Computed values

crystal, space group, functional, result
monoclinic Mg₂Ag₂Ga, "C2/m, No. 12", r²SCAN, Ag–Ga nearest-neighbor distance 2.65 Å; Mg–Ag nearest-neighbor distance 2.85 Å; Mg–Ga nearest-neighbor distance 2.87 Å
triclinic Rb₄GeTcS₆, "P1, No. 1", r²SCAN+rVV10, electron effective mass at 11° from the normal to the ab plane 6.2 m_e; effective mass of electrons at an angle of 11° to the crystallographic b axis 13 m_e; m_e* (12° from a*) 15 m_e
C4H10Cu2I2N2, C2/c, r²SCAN+rVV10, elastic constant C46 -2.8 GPa
CsBH4, P42/nmc, r²SCAN + SOC, spin splitting ΔE_VB 0.00 meV; valence-band spin-splitting strength α_v 0.00 eV Å; conduction-band spin splitting 0.00 meV; k-linear conduction-band spin-splitting coefficient 0.00 eV Å
K3Sm2ErS6, C2/m, r²SCAN+rVV10, ΔE_f -2.18 eV atom⁻¹
monoclinic KNa₃Zn₂Ge₂, "Pm, No. 6", r²SCAN, number of 3p electrons per potassium atom in filled states 6.0; band center ε_3p − E_F of occupied K states -14.92 eV; number of 3d electrons per zinc atom in filled states 10; band center ε_3d − E_F of occupied Zn states -7.42 eV; number of 4s electrons per germanium atom in filled states 1.7; band center ε_4s − E_F of occupied Ge states -7.85 eV
TiTaNb3, C2/m, r²SCAN, "abs. cross section per particle volume (small sphere in water, 400–700 nm) 15 μm²/μm³; abs. cross section per particle volume (small sphere in water, 700–1350 nm) 3.5 μm²/μm³"
orthorhombic WO(PO₄), "Pna2₁, No. 33", r²SCAN+U, magnitude of the spin contribution to the tungsten magnetic moment in the presence of SOC 0.39 μ_B; net spin moment with SOC 0.97 μB per formula unit
monoclinic ZrPt₃Si₂, "C2/m, No. 12", r²SCAN, orbital-resolved DOS at E_F for Zr 4d (eV⁻¹ per Zr atom) 0.54; orbital-resolved DOS at E_F for Pt 5d (eV⁻¹ per Pt atom) 0.21; orbital-resolved DOS at E_F for Si 3p (eV⁻¹ per Si atom) 0.16
monoclinic Sr₂GeP₂, "P2₁/c, No. 14", r²SCAN+rVV10, theoretical direct gap E_g^dir 1.01 eV
Ba2RhPdSn4, Amm2, r²SCAN, elastic constant C44 11.7 GPa; elastic constant C55 20.2 GPa; elastic constant C66 47.2 GPa
trigonal CsKHgF₆, "P3m1, No. 156", r²SCAN, theoretical bandgap 1.20 eV
tetragonal ZrPd₅P, "P4/mmm, No. 123", r²SCAN, L* (CIELAB colour) 82; CIELAB a* -4; b* value 8; C* 9
rhombohedral ScBe₃As₃, "R3̄, No. 148", r²SCAN, electric field gradient V_zz at Sc -0.018 ×10²¹ V/m²; quadrupole asymmetry parameter for scandium 0.00; magnitude of C_Q(Sc) 0.095 MHz; maximum scandium nuclear quadrupole resonance (NQR) frequency 0.020 MHz; electric field gradient V_zz at Be -0.127 ×10²¹ V/m²; quadrupole asymmetry parameter for beryllium 0.09
monoclinic C₁₇H₁₈Br₂N₂O, "C2/c, No. 15", r²SCAN+rVV10, electric field gradient V_zz at O -17.3 ×10²¹ V/m²; quadrupole asymmetry parameter for oxygen 0.08; magnitude of C_Q(O) 10.7 MHz; maximum oxygen nuclear quadrupole resonance (NQR) frequency 3.21 MHz; electric field gradient V_zz at N -11.0 ×10²¹ V/m²; quadrupole asymmetry parameter for nitrogen 0.05
tetragonal Ir₄PtIn₅, "P4/mmm, No. 123", r²SCAN, plasma frequency 5.87 eV; RMS Fermi velocity 8.65 ×10⁵ m/s; ρ·λ 14.1 ×10⁻¹⁶ Ω m²; minimum plasma frequency 5.55 eV; largest principal value of ω_p 6.45 eV; resistivity–mean free path product along the best axis 12.4 ×10⁻¹⁶ Ω m²